{"compound": "Cs3NaZn2Cl8", "space_group": "P-3m1, #164", "method": "r2SCAN + spin-orbit coupling", "spin splitting ΔEVB [meV]": 0.00, "VB spin-splitting coefficient α [eV Å]": 0.00, "spin splitting of the conduction band [meV]": 0.00, "conduction-band spin-splitting constant α [eV Å]": 0.00}
{"compound": "C5H5Ag2Cl2NS", "space_group": "P2_1/c, #14", "method": "r2SCAN + spin-orbit coupling", "spin splitting ΔEVB [meV]": 0.00, "VB spin-splitting coefficient α [eV Å]": 0.00, "spin splitting of the conduction band [meV]": 0.00, "conduction-band spin-splitting constant α [eV Å]": 0.00}
{"compound": "CaGe2F6", "space_group": "C2/c, #15", "method": "r2SCAN + spin-orbit coupling", "spin splitting ΔEVB [meV]": 0.00, "VB spin-splitting coefficient α [eV Å]": 0.00, "spin splitting of the conduction band [meV]": 0.00, "conduction-band spin-splitting constant α [eV Å]": 0.00}
{"compound": "NbAsO4", "space_group": "P-1, #2", "method": "r2SCAN + spin-orbit coupling", "spin splitting ΔEVB [meV]": 0.00, "VB spin-splitting coefficient α [eV Å]": 0.00, "spin splitting of the conduction band [meV]": 0.00, "conduction-band spin-splitting constant α [eV Å]": 0.00}
{"compound": "Rb2OsO2F4", "space_group": "C2/m", "method": "r2SCAN + spin-orbit coupling", "spin splitting ΔEVB [meV]": 0.00, "VB spin-splitting coefficient α [eV Å]": 0.00, "spin splitting of the conduction band [meV]": 0.00, "conduction-band spin-splitting constant α [eV Å]": 0.00}
{"compound": "LaInTe2", "space_group": "R-3m, #166", "method": "r2SCAN + spin-orbit coupling", "spin splitting ΔEVB [meV]": 0.00, "VB spin-splitting coefficient α [eV Å]": 0.00, "spin splitting of the conduction band [meV]": 0.00, "conduction-band spin-splitting constant α [eV Å]": 0.00}
{"compound": "C6H14N4O2", "space_group": "C2/c, #15", "method": "r2SCAN + spin-orbit coupling", "spin splitting ΔEVB [meV]": 0.00, "VB spin-splitting coefficient α [eV Å]": 0.00, "spin splitting of the conduction band [meV]": 0.00, "conduction-band spin-splitting constant α [eV Å]": 0.00}
{"compound": "Ag2Ga2SeS3", "space_group": "C2, #5", "method": "r2SCAN + spin-orbit coupling", "spin splitting ΔEVB [meV]": 4, "VB spin-splitting coefficient α [eV Å]": 0.13, "spin splitting of the conduction band [meV]": 0.00, "conduction-band spin-splitting constant α [eV Å]": 0.11}
{"compound": "Ba5In2As6", "space_group": "Pbam, #55", "method": "r2SCAN + spin-orbit coupling", "spin splitting ΔEVB [meV]": 0.00, "VB spin-splitting coefficient α [eV Å]": 0.00, "spin splitting of the conduction band [meV]": 0.00, "conduction-band spin-splitting constant α [eV Å]": 0.00}
{"compound": "CsScP2Se2S5", "space_group": "C2, #5", "method": "r2SCAN + spin-orbit coupling", "spin splitting ΔEVB [meV]": 0.00, "VB spin-splitting coefficient α [eV Å]": 0.05, "spin splitting of the conduction band [meV]": 0.00}
{"compound": "Cs2Cu2CdBr6", "space_group": "C2/m, #12", "method": "r2SCAN + spin-orbit coupling", "spin splitting ΔEVB [meV]": 0.00, "VB spin-splitting coefficient α [eV Å]": 0.00, "spin splitting of the conduction band [meV]": 0.00, "conduction-band spin-splitting constant α [eV Å]": 0.00}
{"compound": "Na2ZnTiO4", "space_group": "I-4, #82", "method": "r2SCAN + spin-orbit coupling", "spin splitting ΔEVB [meV]": 0.00, "spin splitting of the conduction band [meV]": 0.00}
{"compound": "NaCuSc2Se4", "space_group": "Cmcm", "method": "r2SCAN + spin-orbit coupling", "spin splitting ΔEVB [meV]": 0.00, "VB spin-splitting coefficient α [eV Å]": 0.00, "spin splitting of the conduction band [meV]": 0.00, "conduction-band spin-splitting constant α [eV Å]": 0.00}
{"compound": "Li2Cd(CO3)2", "space_group": "R-3", "method": "r2SCAN + spin-orbit coupling", "spin splitting ΔEVB [meV]": 0.00, "VB spin-splitting coefficient α [eV Å]": 0.00, "spin splitting of the conduction band [meV]": 0.00, "conduction-band spin-splitting constant α [eV Å]": 0.00}
{"compound": "K2NiTeO6", "space_group": "R3, #146", "method": "r2SCAN + spin-orbit coupling", "spin splitting ΔEVB [meV]": 64, "spin splitting of the conduction band [meV]": 11}
{"compound": "Pb2SnO4", "space_group": "P4_2/mbc, #135", "method": "r2SCAN + spin-orbit coupling", "spin splitting ΔEVB [meV]": 0.00, "VB spin-splitting coefficient α [eV Å]": 0.00, "spin splitting of the conduction band [meV]": 0.00, "conduction-band spin-splitting constant α [eV Å]": 0.00}